formula  space group  case  theory  remark  result
tetragonal CuTi2Sb3  P-4m2  Ge atom occupying a Sb lattice site (Ge_Sb) (5-fold site), 1 in 12  HSE06  -  substitution energy 0.62 eV
tetragonal YSc2Pt9  P4/mmm  W atom occupying a Sc lattice site (W_Sc), 1 in 4  BEEF-vdW  -  DOS near E_F (about ±0.4 eV) 0.507 states/eV per atom
(11-20) rhombohedral ZrNb3C3 surface  R3m  7.9 Å film  PBEsol  -  workfunction 3.49 eV
CdI2-type CaI2  P-3m1  sheet, 2 layers  LDA  -  electron affinity (EA) 3.23 eV
cubic CaLa3Se4  Pm-3m  neutral Xe interstitial defect (Xe_i), 32-atom cell  r²SCAN  -  displacement d_max of the most displaced host atom 2.256 Å
monoclinic Pb4Zn3SnSe4Te4  C2/m  -  PBEsol  -  volume 26.7 Å3/atom
rhombohedral TaS2  R-3m  Pt atom occupying a Ta lattice site (Pt_Ta), 1 in 8  BEEF-vdW  doubtful: it includes the strain energy of another functional's geometry  substitution energy 2.96 eV
InVO4-V  -  Cu atom occupying a vanadium lattice site (Cu_V), 1 in 4  r²SCAN  -  a 4.724 Å; cell parameter along the b axis 5.591 Å; cell length c 4.978 Å; average distance from the dopant site to its 6 nearest neighbors 1.889 Å; ΔV/V (per-atom volumes) -0.381 %